Calculations on a surface Ti atom (bonded to 5 N, and to F of the adsorbate; 0.1 Å below the adsorbate-free surface's top heavy atom; one of 4 alike) beside the adsorbed product of the step WF5* → WF4* + F* (earlier: WF6 dissociates at its bond to F) on bare, unpassivated (100) TiN (adsorbed at a surface density of 0.86 × 10¹⁴ per cm²) with r²SCAN+rVV10 (remark: the product may have lower forms) yield a d_min(Ti–N) of 2.02 angstrom, a length of the longest titanium–nitrogen bond of 2.17 angstrom and an interatomic distance of the Ti-F bond (substrate to adsorbate) of 2.06 angstrom.